ferroelectric orthorhombic HfO₂, Sc on the Hf site (Sc(Hf)), overall spin moment 2 μB when the defect charge is +1, 1 μB when it is 0 by r²SCAN + one-dimensional multiphonon theory with HSE06 coupling (remark: the same atoms are lower as another defect; one charge would lose its carrier to a band; from an extrapolated curve; such values missed their lab check badly, and real capture can be far faster) => direct NMP hole capture cross section, 300 K, charge state 0 4.7e-18 cm²
4H-SiC, S–vacancy complex (S(C)–V(C)), C_h–C_k site pair, M(q = +2) = 0 μ_B, M(q = +1) = 1 μ_B by HSE06 + one-dimensional multiphonon theory (remark: such values missed their lab check badly, and real capture can be far faster) => direct NMP hole capture cross section, 300 K, charge state +1 2.9e-20 cm², direct NMP hole capture cross section, 150 K, charge state +1 2.1e-21 cm², direct NMP hole capture cross section, 450 K, charge state +1 1.6e-19 cm², nonradiative hole capture coefficient at room temperature, direct multiphonon emission, for a centre initially in charge state +1 2.7e-13 cm³/s, activation energy of the hole capture cross section near 300 K for charge state +1 0.10 eV